DFT results

Task: estimate the r2SCAN result for La3Sn (Pm-3m).
Answer: shear modulus of elasticity 24.8 GPa, modulus of elasticity 61.9 GPa, transverse contraction ratio 0.25, calculated density 6.92 g/cm³, inverse volume compressibility 41.0 GPa and elastic anisotropy (universal index) 0.39

Q: What does r2SCAN give for Zn7IrCa2 (P-4m2, no. 115)?
A: The shear modulus of elasticity is 24.5 GPa, the modulus of elasticity is 66.2 GPa, the transverse contraction ratio is 0.35, the calculated density is 6.74 g/cm³, the inverse volume compressibility is 74.1 GPa and the elastic anisotropy (universal index) is 1.5.